Calculated properties

## Cd2Mn2PAs in P4mm
MACE-MPA-0 (machine-learned potential) results
lowest Γ-point phonon frequency excluding acoustic modes (imaginary reported as negative): 66.16 1/cm

## Ge4S5TeSe2 in Cm, monoclinic
PET-MAD-S 1.6 (machine-learned potential) results
lowest Γ-point phonon frequency excluding acoustic modes (imaginary reported as negative): 67.26 1/cm

## TiAl (titanium monoaluminide) in P-6m2, hexagonal, external pressure of 12 GPa
PBEsol results
lowest Γ-point phonon frequency excluding acoustic modes (imaginary reported as negative): 197.9 1/cm

## D022 titanium trialuminide, -0.8% [110] uniaxial strain
EAM (force field) results
remark: doubtful: it relaxed to a cell whose proportions differ from the given one's by over 8%
lowest Γ-point phonon frequency excluding acoustic modes (imaginary reported as negative): 158.9 1/cm

## WMo7N8 in P3m1
PET-OMat-S (machine-learned potential) results
lowest Γ-point phonon frequency excluding acoustic modes (imaginary reported as negative): -72.74 1/cm

## GaAl3As3Bi in R3m, rhombohedral
PET-MAD-S 1.6+D3(BJ) (machine-learned potential) results
lowest Γ-point phonon frequency excluding acoustic modes (imaginary reported as negative): 39.33 1/cm

## InSbSTe2 in R3m, rhombohedral
optB88-vdW results
lowest Γ-point phonon frequency excluding acoustic modes (imaginary reported as negative): 31.80 1/cm

## CuGaS2 (copper thiogallate) in P3m1, trigonal
PET-OMAD-S (machine-learned potential) results
lowest Γ-point phonon frequency excluding acoustic modes (imaginary reported as negative): 57.46 1/cm

## Ta3Mn3Al2 in R3m, rhombohedral
PET-OMat-S (machine-learned potential) results
lowest Γ-point phonon frequency excluding acoustic modes (imaginary reported as negative): 86.24 1/cm

## Sb2SSeTe in R3m, rhombohedral, +0.75% equibiaxial strain in (0001)
MACE-MPA-0+D3(BJ) (machine-learned potential) results
lowest Γ-point phonon frequency excluding acoustic modes (imaginary reported as negative): 58.04 1/cm

## Sc2Al3BN6 in P3m1, trigonal
MACE-MPA-0 (machine-learned potential) results
lowest Γ-point phonon frequency excluding acoustic modes (imaginary reported as negative): -57.86 1/cm

## PtNiSi in F-43m, cubic
PBE results
lowest Γ-point phonon frequency excluding acoustic modes (imaginary reported as negative): 173.4 1/cm

## L12 Co3Pt, external pressure of 15 GPa
EAM (force field) results
lowest Γ-point phonon frequency excluding acoustic modes (imaginary reported as negative): 164.7 1/cm

## GeSi4C5 in P3m1, trigonal, at the lattice parameters of SnSi4C5
GFN1-xTB (tight binding) results
lowest Γ-point phonon frequency excluding acoustic modes (imaginary reported as negative): 118.0 1/cm

## antifluorite Mg2Sn in Fm-3m, on the lattice of Mg2Pb
PET-OMAD-S (machine-learned potential) results
lowest Γ-point phonon frequency excluding acoustic modes (imaginary reported as negative): 170.8 1/cm

## PbO, sheet, +0.5% biaxial strain in its plane
MACE-MPA-0 (machine-learned potential) results
lowest Γ-point phonon frequency excluding acoustic modes (imaginary reported as negative): 73.21 1/cm

## CoSbS (cobalt sulfoantimonide) in P213, cubic, -2.4% equibiaxial strain in (001)
r2SCAN results
lowest Γ-point phonon frequency excluding acoustic modes (imaginary reported as negative): 122.7 1/cm

## HfTiNbN3 in P3m1
PET-OMAD-S (machine-learned potential) results
lowest Γ-point phonon frequency excluding acoustic modes (imaginary reported as negative): 121.7 1/cm

## Y3AlO6 in Cm
MACE-MPA-0+D3(BJ) (machine-learned potential) results
lowest Γ-point phonon frequency excluding acoustic modes (imaginary reported as negative): 81.02 1/cm

## Y2Sc3N5 in C2/m
MACE-MPA-0 (machine-learned potential) results
lowest Γ-point phonon frequency excluding acoustic modes (imaginary reported as negative): 149.9 1/cm

## Y2ScGaO6 in R3, rhombohedral
MACE-MPA-0 (machine-learned potential) results
lowest Γ-point phonon frequency excluding acoustic modes (imaginary reported as negative): 134.1 1/cm

## alpha-MoSi2 in I4/mmm, at 12 GPa
PBEsol results
lowest Γ-point phonon frequency excluding acoustic modes (imaginary reported as negative): 306.3 1/cm

## TiMoS4 in P-6m2, hexagonal
GFN1-xTB (tight binding) results
remark: doubtful: it relaxed to a cell whose proportions differ from the given one's by over 8%
lowest Γ-point phonon frequency excluding acoustic modes (imaginary reported as negative): 17.47 1/cm

## Li3La in Pm-3m, cubic
PBEsol results
lowest Γ-point phonon frequency excluding acoustic modes (imaginary reported as negative): -46.53 1/cm

## W2S3Te in Imm2
MACE-MPA-0+D3(BJ) (machine-learned potential) results
lowest Γ-point phonon frequency excluding acoustic modes (imaginary reported as negative): 16.57 1/cm

## BaCaSn2O6 in P4/mmm, tetragonal
rigid-ion Morse (force field) results
lowest Γ-point phonon frequency excluding acoustic modes (imaginary reported as negative): -64.19 1/cm

## low cristobalite (silicon(IV) oxide), -1% [001] uniaxial strain
Tersoff (force field) results
lowest Γ-point phonon frequency excluding acoustic modes (imaginary reported as negative): 33.08 1/cm

## Ba2ScTaO6 in Pmm2
PBEsol results
lowest Γ-point phonon frequency excluding acoustic modes (imaginary reported as negative): -41.78 1/cm

## Zn2SSe in P-4m2, +1.5% biaxial strain in the (100) plane
PBEsol results
lowest Γ-point phonon frequency excluding acoustic modes (imaginary reported as negative): 72.80 1/cm
⟨ε_∞⟩: 6.769

## R8 elemental silicon
PBE results
lowest Γ-point phonon frequency excluding acoustic modes (imaginary reported as negative): 130.0 1/cm

## Pb2GaNbO6 in Amm2
MACE-MPA-0 (machine-learned potential) results
lowest Γ-point phonon frequency excluding acoustic modes (imaginary reported as negative): 44.92 1/cm

## hcp metallic silver, +2.4% biaxial (10-10) strain at constant perpendicular cell length
EAM (force field) results
lowest Γ-point phonon frequency excluding acoustic modes (imaginary reported as negative): 66.24 1/cm